First-principles data

Within r2SCAN+rVV10, ScZn₂Ge (#123) is found to have a mean density of states in a window of roughly ±0.4 eV centred on EF of 0.278 states/eV per atom. Cr substituting for W in a sheet of WMoTe₄ (1 out of 6) was studied in DFT-r2SCAN, where its electron affinity χ equals 4.1 eV. A neutral Ag-on-Zn antisite (site 1 of 2) in Ag12Zn3Ga (P4/mmm) (32-atom cell) was studied in DFT-HSE06, where its mean density of states in a window of roughly ±0.4 eV centred on EF equals 0.233 states/eV per atom. In₂Te (#164) was studied in DFT-r2SCAN, where its mean atomic volume equals 31 Å³ per atom. NbRhSi (#62) was studied in DFT-r2SCAN, where its mean density of states in a window of roughly ±0.4 eV centred on EF equals 0.371 states/eV per atom. Within AM05, neutral antisite Sc on the Se sublattice (site 1 of 3) in Sc₅TeSe₅ (#2) (33-atom simulation cell) is found to have a mean density of states in a window of roughly ±0.4 eV centred on EF of 0.596 states/eV per atom. Within DFT-PBEsol, Mg₂Au₃Bi (#123) is found to have a theoretical band gap of 0.0 eV. The (110) face of ZrNbMn₂ (#225) (4.4 Å slab) was studied in MS-PBEl, where its total magnetic moment per atom equals 1.0 μB per atom. Within DFT-HSE06, CdHgS₂ (#122) is found to have a mean atomic volume of 26 Å³ per atom. The (110) face of WPd₈ (#139) (17.4 Å slab) was studied in DFT-r2SCAN, where its average nearest-neighbour interatomic distance equals 2.685 Å, its separation of the film's two opposite outermost atomic planes equals 15.52 Å and its shortest interatomic distance equals 2.649 Å. Within DFT-HSE06, a neutral Cd vacancy in CdZn3STe3 (Pmm2) (32-atom cell) is found to have a theoretical largest Eg near the Fermi energy of 1.282 eV and a theoretical energy of the lowest unoccupied state relative to the highest occupied state of 0.000 eV. Within MACE-MPA-0 (machine-learned potential), the (100) face of CoPt₂Cu₄ (#71) (5.3 Å slab) is found to have a γ_surf of 1.7 J m-2. Within BEEF-vdW, Nb₄VGa₃ (#140) is found to have a mean density of states in a window of roughly ±0.4 eV centred on EF of 0.727 states/eV per atom. Within DFT-PBEsol, La₈AsP₃Se₄ (#5) is found to have a mean atomic volume of 27 Å³ per atom. Sn substituting for Si in Ba₂Pt₅Si (#107) (1 out of 4) was studied in r2SCAN+SOC, where its mean density of states in a window of roughly ±0.4 eV centred on EF equals 0.377 states/eV per atom. Within DFT-PBEsol, Cl substituting for S (next to 2 Mo and 1 V) in a sheet of MoVS4 (1 in 24) is found to have a mean density of states in a window of roughly ±0.4 eV centred on EF of 0.485 states/eV per atom. Within rVV10, a two-dimensional crystal of PtPd₂Te₃Se₃ (#146) (2L) (remark: doubtful) is found to have an electron work function of 4.6 eV. Within DFT-r2SCAN, the (100) face of Ca₂Pd₂Bi (#15) (9.7 Å slab) is found to have an electron affinity χ of 2.6 eV. Within DFT-r2SCAN, Pd₃Se₂ (#63) is found to have a formation energy from the elements of -0.3 eV/atom. Within PBEsol+D3, the (001) face of inverse perovskite Sr₃GeO (#62) (7.1 Å slab) is found to have a valence band maximum below the vacuum level of 0.7 eV. The (010) face of Pb₄SSeTe₂ (#12) (11.0 Å slab) was studied in DFT-HSE06, where its valence band maximum below the vacuum level equals 4.8 eV. Cd₈MgSnS₂Te₄Se₄ (#10) was studied in MS-B86bl, where its mean density of states in a window of roughly ±0.4 eV centred on EF equals 0.116 states/eV per atom. Within DFT-HSE06, Sc2Zr2BiAs (I4mm) is found to have a mean density of states in a window of roughly ±0.4 eV centred on EF of 0.712 states/eV per atom. Within SevenNet-l3i5 (machine-learned potential), Cr substituting for Fe in Y₂FeIr₄P₃ (#115) (1 out of 4) is found to have a substitutional energy of 0.0 eV. Cu₄ScInAl₂S₄Se₄ (#5) was studied in PET-OMat-S (machine-learned potential), where its bulk elastic modulus equals 66 GPa. Within DFT-HSE06, Zn substituting for Mg in MgY4Ga3 (P4/mmm) (1 in 4) is found to have a substitutional energy of -0.7 eV. The (101̄0) face of ScRuIn (#189) (17.5 Å slab) was studied in DFT-HSE06 (remark: doubtful: it includes the strain energy of another functional's geometry), where its γ_surf equals 1.4 J m-2. Within DFT-PBEsol, O substituting for S (site 2 of 3) in Cu₂ZnSnS₃Se (#1) (1 out of 12) is found to have a substitutional energy of -0.4 eV. Au₃Al₃Se₅S (#8) was studied in DFT-r2SCAN, where its formation energy from the elements equals -0.7 eV/atom. The (110) face of TaFeRhZn (#216) (8.5 Å slab) was studied in DFT-PBEsol, where its total magnetic moment per atom equals 0.2 μB per atom. The (110) face of Ta₉Nb₂ (#12) (8.9 Å slab) was studied in HSE12 (remark: doubtful: it includes the strain energy of another functional's geometry), where its γ_surf equals 2.8 J m-2. Within DFT (LDA), a neutral vacancy on the N sublattice (site 2 of 3) in Ga₆AlN₃P₄ (#160) (56-atom simulation cell, with respect to the elemental phases) (remark: doubtful: it includes the strain energy of another functional's geometry) is found to have an energy of formation of 2.8 eV.